We ran MACE-MPA-0+D3(BJ) (machine-learned potential) on SnSi3Ge2N8 in Pm and found that its longitudinal sound velocity vl (polycrystalline) is 7.534 km/s, its aggregate shear-wave velocity VS is 4.063 km/s and its elastic Debye temperature θD is 591.1 K.